First-principles data

With one-shot HSE06 on r2SCAN+rVV10 orbitals and geometries, we obtain for a free-standing (101) film of 6 cation layers cut from tetragonal (P42/nmc) Hf0.5Zr0.5O2 (indexed on a 3.6 × 3.6 × 5.2 Å cell, Hf and Zr in alternate planes, bare, doped with 2 Dy for Hf and 1 O vacancy per 45 Å² cell, dopants in the second cation layer) (remark: the same calculation in r2SCAN+rVV10 missed its lab check; the doped film is only metastable with the dopants in the middle; includes a rearrangement of a face with the dopants in the middle) a Dy segregation energy relative to the film centre, negative when favourable of -0.518 eV per Dy.